compound, space group, system, method, result, experiment
VFe₃GeTe₂, P6₃/mmc, -, r2SCAN+rVV10, theoretical band gap E_g 0.00 eV, -
CsMnCu₃As₂, P-3m1, -, r2SCAN+rVV10, maximum local magnetic moment 3.77 Bohr magnetons; spontaneous magnetization 0.00 T; absolute spin polarisation at the Fermi level 0.0 %; E(lowest non-FM order) − E(FM) -68 meV per magnetic atom, -
ThCu₂, P6/mmm, -, r2SCAN, formation enthalpy -0.18 eV atom⁻¹, -
LaYNiMnO₆, Pc, -, r2SCAN, magnetic moment 0.00 Bohr magnetons per atom, -
Rh₂MnSi, Fm-3m, -, r2SCAN, B_0 229 GPa, -
TiRhGe, Pnma, -, r2SCAN, cell volume per atom 15.1 Å3/atom, -
EuRh₂Sb, Cmcm, -, r2SCAN, formation enthalpy -0.57 eV atom⁻¹, -
CrF₂ (chromium(II) fluoride), Pbam, -, r2SCANh, magnetic moment 0.00 Bohr magnetons per atom, -
TlVCl3, P63/mmc, -, r2SCAN, maximum local magnetic moment 2.37 Bohr magnetons; spontaneous magnetization 0.00 T; E(lowest non-FM order) − E(FM) -153 meV per magnetic atom, -
Ni2Si, C2/m, -, r2SCAN, crystal density 7.55 g/cm3; formation energy with respect to competing phases 29 meV atom⁻¹; cohesive energy (E_coh) 5.16 eV atom⁻¹; density of states at the Fermi energy 0.48 per eV per atom, "Ni2Si (orthorhombic, Pnma): density = 7.4 g/cm³ (298 K)"
LuMgBC₂, R3m, -, r2SCAN, modulus of rigidity 21 GPa; Young's modulus of elasticity 60 GPa, -
MnNi₃H, Pm-3m, -, PBE, cell volume per atom 9.6 Å3/atom, -
SrCuScS₃, Cmcm, -, HSE06, theoretical lowest direct bandgap 2.13 eV, -
TaO₂Cl₂, P-1, -, evGW0, theoretical band gap E_g 4.11 eV, -
Cu₅F₁₄, P-1, transition: Curie, "PBE force theorem, mean field", mean-field T_C from force-theorem exchange parameters 402 K, -
CsCu₃O₂, P-3m1, -, r2SCAN, formation enthalpy -0.82 eV atom⁻¹, -
MoSi₂ (molybdenum disilicide), Cccm, -, PBE, crystal density 6.21 g/cm3; formation energy with respect to competing phases 23 meV atom⁻¹; cohesive energy (E_coh) 5.61 eV atom⁻¹; density of states at the Fermi energy 0.028 per eV per atom, "MoSi2 (tetragonal C11, I4/mmm): density = 6.3 g/cm³ (directly measured)"
TiVCu₂Sn₂, P6₃/mmc, -, r2SCAN, cell volume per atom 16.5 Å3/atom, -
Cs2PtCl5, P4/mmm, -, r2SCAN, magnetic moment 0.00 Bohr magnetons per atom, -
Ag3AuTe2, Pc, -, r2SCAN+rVV10, formation enthalpy -0.06 eV atom⁻¹, -
HfFeCo, Imma, -, r2SCAN, theoretical band gap E_g 0.00 eV, -
Cs₃CdBrCl₄, I4/mcm, -, r2SCAN+rVV10, cell volume per atom 35.5 Å3/atom, -
KZnFeF₆, Imma, -, r2SCAN+U, cell volume per atom 15.4 Å3/atom, -
ordered Rb₀.₅K₀.₅MgP, P4/nmm, -, r2SCAN+rVV10, crystal density 2.56 g/cm3; formation energy with respect to competing phases 0 meV atom⁻¹; cohesive energy (E_coh) 2.88 eV atom⁻¹, -
BeSiO₃, P4₂/ncm, -, HSE06, theoretical lowest direct bandgap 7.36 eV; crystal density 3.28 g/cm3; formation energy with respect to competing phases 184 meV atom⁻¹, -
CsZnBi, P6₃/mmc, -, r2SCAN+rVV10, B_0 24 GPa, -
MnAl₆, Cmcm, -, r2SCAN, maximum local magnetic moment 1.63 Bohr magnetons; spontaneous magnetization 0.00 T; absolute spin polarisation at the Fermi level 0.0 %; E(lowest non-FM order) − E(FM) -39 meV per magnetic atom, -
half-Heusler LiMgP, F-43m, -, r2SCAN, formation enthalpy -0.90 eV atom⁻¹, -
La2NiTiO6, P21/c, -, r2SCAN, magnetic moment 0.00 Bohr magnetons per atom, -
CsNbB₂O₆, Pmn2₁, -, PBE, crystal density 3.71 g/cm3; formation energy with respect to competing phases -18 meV atom⁻¹; cohesive energy (E_coh) 6.42 eV atom⁻¹, -
ScCo₂P, Fm-3m, -, r2SCAN+rVV10, maximum local magnetic moment 1.20 Bohr magnetons; spontaneous magnetization 0.48 T; absolute spin polarisation at the Fermi level 100 %; E(lowest non-FM order) − E(FM) 169.5 meV per magnetic atom, -
KCu₂NbS₄, Ama2, -, PBE, formation enthalpy -0.86 eV atom⁻¹, -